Computed values

## orthorhombic Mg2Pd5In (space group Pbam)
r2SCAN meta-GGA results
unscreened plasma energy of free electrons: 4.64 eV
least unscreened plasma energy over polarisations: 4.49 eV
plasmonic quality −ε1/ε2 at 633 nm: 0.59
sunlight absorbed by an opaque piece: 35 %
daylight through a 10 nm film: 25 %
width of hyperbolic range: 0.00 eV

## orthorhombic TaPd5Pt6 (space group Immm)
r2SCAN meta-GGA results
unscreened plasma energy of free electrons: 4.16 eV
least unscreened plasma energy over polarisations: 4.02 eV
plasmonic quality −ε1/ε2 at 633 nm: 0.51
sunlight absorbed by an opaque piece: 29 %
daylight through a 10 nm film: 16 %
width of hyperbolic range: 0.00 eV

## orthorhombic V3C (space group Cmcm)
r2SCAN meta-GGA results
unscreened plasma energy of free electrons: 3.97 eV
least unscreened plasma energy over polarisations: 3.82 eV
lowest plasmon: 14.01 eV
sunlight absorbed by an opaque piece: 42 %
daylight through a 10 nm film: 16 %
width of hyperbolic range: 0.00 eV

## tetragonal Sc3Rh4Ge (space group P4/mmm)
r2SCAN meta-GGA results
unscreened plasma energy of free electrons: 3.52 eV
least unscreened plasma energy over polarisations: 3.40 eV
lowest plasmon: 13.36 eV
plasmonic quality −ε1/ε2 at 633 nm: 0.01
sunlight absorbed by an opaque piece: 48 %
daylight through a 10 nm film: 37 %

## hexagonal Hf6CuSb2 (space group P-62m)
r2SCAN meta-GGA results
unscreened plasma energy of free electrons: 3.08 eV
least unscreened plasma energy over polarisations: 1.61 eV
lowest plasmon: 17.97 eV
sunlight absorbed by an opaque piece: 47 %
daylight through a 10 nm film: 24 %
width of hyperbolic range: 0.00 eV

## cubic Y2RhIr (space group Fm-3m)
r2SCAN meta-GGA results
unscreened plasma energy of free electrons: 4.06 eV
lowest plasmon: 10.84 eV
plasmonic quality −ε1/ε2 at 633 nm: 0.81
sunlight absorbed by an opaque piece: 37 %
daylight through a 10 nm film: 46 %
mean interband ε2 from 800 to 2500 nm: 46

## monoclinic PaCrAl (space group C2/m)
r2SCAN meta-GGA results
unscreened plasma energy of free electrons: 3.09 eV
least unscreened plasma energy over polarisations: 2.35 eV
lowest plasmon: 17.16 eV
sunlight absorbed by an opaque piece: 41 %
daylight through a 10 nm film: 17 %
width of hyperbolic range: 0.00 eV

## rhombohedral Ti2PdC (space group R3m)
r2SCAN meta-GGA results
unscreened plasma energy of free electrons: 3.57 eV
least unscreened plasma energy over polarisations: 2.78 eV
lowest plasmon: 10.96 eV
sunlight absorbed by an opaque piece: 47 %
daylight through a 10 nm film: 32 %
width of hyperbolic range: 0.00 eV